Computed values

cubic AlB3P4 in P-43m, no. 215 was studied in revPBE+D3, where its compression modulus equals 132 GPa.

Within MACE-MPA-0 (machine-learned potential), AlRhTa2O8 in Imm2 is found to have a compression modulus of 196 GPa.

rhombohedral Hf2AlCuO6 in R3, no. 146 was studied in DFT-PBE, where its compression modulus equals 169 GPa.

orthorhombic VNb4TaN6 in Amm2, no. 38 was studied in PET-OMAD-S (machine-learned potential), where its compression modulus equals 300 GPa.

Within PET-OMat-S (machine-learned potential), cubic ordered GaSb0.25As0.75 in P-43m, no. 215 is found to have a compression modulus of 54 GPa.

Ga2Al2As3Bi in Pm was studied in PET-OMat-S (machine-learned potential), where its compression modulus equals 53 GPa.

cubic Ta4SiC3 in Pm-3m, no. 221 was studied in DFT-PBE, where its compression modulus equals 258 GPa.

monoclinic ZrGe2Si3N8 in C2/m, no. 12 was studied in MACE-MPA-0 (machine-learned potential), where its compression modulus equals 221 GPa.

Within DFT-r2SCAN, monoclinic ordered Sn0.5Ge0.5O2 in P21/c, no. 14 is found to have a compression modulus of 252 GPa.

rhombohedral ordered Cd0.5Zn0.5Al0.5Ga1.5O4 in R3m, no. 160 was studied in MACE-MPA-0 (machine-learned potential), where its compression modulus equals 161 GPa.

monoclinic ordered SnS1.4Se0.6 in Cm, no. 8 was studied in PET-OMAD-S+D3(BJ) (machine-learned potential), where its compression modulus equals 43 GPa.

Within DFT-PBE, triclinic ordered YGaAl0.5In0.5N3 in P1, no. 1 is found to have a compression modulus of 142 GPa.

Within rigid-ion Morse (force field), Sn2SiGeO8 in Immm is found to have a compression modulus of 253 GPa.

Ba3SrBiSb in Imm2 was studied in SevenNet-0 (machine-learned potential), where its compression modulus equals 22 GPa.

Within PET-OMat-S (machine-learned potential), monoclinic GaIn5Sb6 in Pm, no. 6 is found to have a compression modulus of 40 GPa.

trigonal Ti3Sr2BaO9 in P-3m1, no. 164 was studied in rigid-ion Morse (force field), where its compression modulus equals 166 GPa.

half-Heusler PtScSb in F-43m, no. 216 was studied in DFT-r2SCAN, where its compression modulus equals 124 GPa.

Within MACE-MPA-0 (machine-learned potential), monoclinic AlPt2Co3 in P2/m, no. 10 is found to have a compression modulus of 207 GPa.

Within WC, tetragonal ordered Mg0.5Cd0.5SiAs2 in I-4, no. 82 is found to have a compression modulus of 64 GPa.

Within DFT-PBEsol, tetragonal ThAsTe in P4/nmm, no. 129 is found to have a compression modulus of 85 GPa.

L12 Au3Ag in Pm-3m, no. 221 was studied in WC, where its compression modulus equals 174 GPa.

rhombohedral AlInO3 in R3c, no. 161 was studied in DFT-PBE, where its compression modulus equals 167 GPa.

triclinic Zn4Cd8Se5S3Te4 in P1, no. 1 was studied in PET-MAD-S 1.6 (machine-learned potential), where its compression modulus equals 49 GPa.

Within SevenNet-0+D3(BJ) (machine-learned potential), Sn3S2Se4 in Cm is found to have a compression modulus of 37 GPa.